Computed values

| Compound | Symmetry | System | Theory | Remark | Result |
|---|---|---|---|---|---|
| Ca2 In1 N1 Ru1 | P4/mmm, no. 123 | - | DFT (r2SCAN) | - | electrons per atom (filled shells, N 2p) 4.3; band centre from the Fermi level (filled shells, N 2p) -4.61 eV |
| monoclinic Na<sub>3</sub>Cd<sub>2</sub>PaS<sub>6</sub> | C2/m, no. 12 | - | hybrid DFT (HSE06) | - | calculated band gap 3.01 eV |
| trigonal Tl<sub>2</sub>RhF<sub>6</sub> | P-3m1, no. 164 | - | DFT (r2SCAN) | - | sizes of spin moments (with spin-orbit coupling, Rh) 0.49 μB |
| rhombohedral Sc<sub>2</sub>FeRu<sub>3</sub> | R-3m, no. 166 | - | DFT (r2SCAN) | - | colour CIELAB (L*) 86; colour CIELAB (a*) -1; colour CIELAB (b*) 4; colour CIELAB (C*) 4 |
| triclinic CuCo<sub>2</sub>(PO<sub>4</sub>)<sub>2</sub> | P-1, no. 2 | - | r2SCAN+U | - | elastic constant (C24) 8.0 GPa; elastic constant (C25) 12.2 GPa; elastic constant (C26) -9.5 GPa; elastic constant (C34) 19.9 GPa; elastic constant (C35) 20.2 GPa; elastic constant (C36) -8.6 GPa |
| orthorhombic LuPt | Pnma, no. 62 | - | DFT (r2SCAN) | - | field gradient Vzz (Lu) -9.15 ×10²¹ V/m²; field gradient's asymmetry (Lu) 0.97; quadrupole coupling size (Lu) 772 MHz; highest NQR line (Lu) 149 MHz |
| orthorhombic Zr<sub>2</sub>Cu<sub>3</sub>Ga | Fmmm, no. 69 | - | DFT (r2SCAN) | - | calculated band gap 0.00 eV |
| Lu2Ni2Al | Immm | - | DFT (r2SCAN) | metallic, and in good metals electrons carry most of the heat | bulk over shear modulus 2.34; longitudinal sound speed 4.23 km/s; transverse sound speed 2.21 km/s; mean sound speed 2.47 km/s; Debye temperature 283 K; minimum lattice thermal conductivity 0.71 W/(m K) |
| cubic MgHfNiRh | F-43m, no. 216 | - | DFT (r2SCAN) | - | reflectance (450 nm) 37 %; reflectance (550 nm) 41 %; reflectance (633 nm) 33 %; reflectance (650 nm) 34 % |
| ScNbGa | P4/nmm | - | DFT (r2SCAN) | - | formation energy -0.49 eV per atom |
| KCo2S2 | I4/mmm | - | DFT (r2SCAN) | - | mean Bader charge (K) 0.82 e; mean Bader charge (Co) 0.66 e; mean Bader charge (S) -1.07 e |
| tetragonal La<sub>2</sub>FeIr<sub>4</sub>P<sub>3</sub> | P-4m2, no. 115 | iridium-193 Mössbauer spectra | DFT (r2SCAN) | - | mean isomer shift against Ir metal -0.08 mm/s |
| tetragonal YScAg<sub>2</sub> | P4/mmm, no. 123 | - | DFT (r2SCAN) | - | unscreened plasma energy of free electrons 4.90 eV; least unscreened plasma energy over polarisations 4.78 eV; lowest plasmon 11.27 eV; plasmonic quality −ε1/ε2 at 633 nm 0.42; sunlight absorbed by an opaque piece 40 %; daylight through a 10 nm film 50 % |
| tetragonal BaNiIn<sub>6</sub> | P4/mmm, no. 123 | - | DFT (r2SCAN) | - | quadrupole coupling size (Ni) 6.81 MHz; highest NQR line (Ni) 3.41 MHz |
| rhombohedral Y<sub>2</sub>Pt<sub>6</sub>P | R-3m, no. 166 | - | DFT (r2SCAN) | - | states at the Fermi level 0.28 per eV per atom |
| monoclinic Co<sub>3</sub>Ni<sub>4</sub>Pt<sub>2</sub> | C2/m, no. 12 | - | DFT (r2SCAN) | - | states at the Fermi level 0.86 per eV per atom |
| monoclinic Ca<sub>3</sub>Au<sub>4</sub>Sb<sub>2</sub> | C2/m, no. 12 | - | DFT (r2SCAN) | - | field gradient Vzz (Sb) -19.6 ×10²¹ V/m²; field gradient's asymmetry (Sb) 0.39; quadrupole coupling size (Sb) 258 MHz; highest NQR line (Sb) 75.2 MHz |
| La2RuAuIn | P21/m | - | DFT (r2SCAN) | - | plasma frequency 2.64 eV; rms Fermi velocity 3.59 ×10⁵ m/s; resistivity times mean free path 27.3 ×10⁻¹⁶ Ω m²; lowest plasma frequency 2.47 eV; highest plasma frequency 2.78 eV; resistivity times mean free path along best axis 25.9 ×10⁻¹⁶ Ω m² |
| hexagonal Y<sub>3</sub>Ni<sub>2</sub>PdIn<sub>3</sub> | P-62m, no. 189 | - | DFT (r2SCAN) | - | colour CIELAB (L*) 77; colour CIELAB (a*) -5; colour CIELAB (b*) 0.00; colour CIELAB (C*) 5 |
| orthorhombic BaAgIn | Pnma, no. 62 | - | DFT (r2SCAN) | - | mean Bader charge (Ba) 1.17 e; mean Bader charge (Ag) -0.81 e; mean Bader charge (In) -0.36 e |
| CsNaCeF6 | P-31c | - | DFT (r2SCAN) | - | mean Bader charge (Cs) 0.95 e; mean Bader charge (Na) 0.91 e; mean Bader charge (Ce) 2.61 e; mean Bader charge (F) -0.75 e |
| tetragonal RuPd<sub>12</sub>Pt<sub>3</sub> | P4/mmm, no. 123 | - | DFT (r2SCAN) | - | states at the Fermi level per eV per atom of its element (Ru 4d) 1.02; states at the Fermi level per eV per atom of its element (Pd 4d) 1.19; states at the Fermi level per eV per atom of its element (Pt 5d) 1.51 |
| monoclinic HfVO<sub>4</sub> | P2/c, no. 13 | - | GW (G₀W₀@r2SCAN) | - | calculated least direct gap 1.97 eV; calculated band gap with spin-orbit coupling 1.84 eV; quasiparticle weight at valence top 0.71; quasiparticle weight at conduction bottom 0.70 |
| orthorhombic Y<sub>3</sub>Pd<sub>4</sub>Ge<sub>4</sub> | Immm, no. 71 | - | DFT (r2SCAN) | - | wavelength (dip in reflectance) 500 nm; reflectance (dip in reflectance) 44 % |
| orthorhombic Sr<sub>2</sub>ThS<sub>4</sub> | Pbam, no. 55 | - | r2SCAN+rVV10 | - | field gradient Vzz (Sr) 3.78 ×10²¹ V/m²; field gradient's asymmetry (Sr) 0.67; quadrupole coupling size (Sr) 27.9 MHz; highest NQR line (Sr) 4.48 MHz; field gradient Vzz (Th) 23.2 ×10²¹ V/m²; field gradient's asymmetry (Th) 0.61 |
| K2LiGaAs2 | Cmce | - | DFT (r2SCAN) | - | gap slope with pressure 144 meV/GPa; calculated gap slope with log volume -3.97 eV; calculated least direct gap slope with log volume -4.26 eV; hydrostatic bulk modulus 27.6 GPa |
| Y2O2(CN2) | P-3m1 | - | DFT (r2SCAN) | - | electrons per atom (filled shells, N 2p) 4.0; band centre from the valence band top (filled shells, N 2p) -2.90 eV |
| cubic Mo<sub>2</sub>Cu<sub>3</sub>Ga<sub>8</sub> | I-43d, no. 220 | - | DFT (r2SCAN) | - | states at the Fermi level per eV per atom of its element (Mo 4d) 0.51; states at the Fermi level per eV per atom of its element (Cu 3d) 0.067; states at the Fermi level per eV per atom of its element (Ga 4s) 0.016; states at the Fermi level per eV per atom of its element (Ga 4p) 0.24 |
| orthorhombic LaPd<sub>2</sub>CuGa<sub>2</sub> | Cmmm, no. 65 | - | DFT (r2SCAN) | - | shear modulus 42.0 GPa; Young's modulus 113 GPa; Poisson ratio 0.34; density 8.64 g/cm³; hydrostatic bulk modulus 114 GPa; universal anisotropy index 0.24 |
| hexagonal Mg<sub>14</sub>ZrCu | P-6m2, no. 187 | - | DFT (r2SCAN) | - | electrons per atom (filled shells, Zr 4d) 4.1; band centre from the Fermi level (filled shells, Zr 4d) -1.01 eV; electrons per atom (filled shells, Cu 3d) 9.9; band centre from the Fermi level (filled shells, Cu 3d) -2.76 eV |
| monoclinic MnFe<sub>2</sub>Zn<sub>6</sub> | C2/m, no. 12 | - | DFT (r2SCAN) | - | resistivity times mean free path along worst axis 13.7 ×10⁻¹⁶ Ω m²; spin polarisation of current 70 % |
| tetragonal LiScVF<sub>6</sub> | P4<sub>2</sub>nm, no. 102 | - | hybrid DFT (HSE06) | - | sizes of the largest moments within atomic spheres (V) 2.27 μB |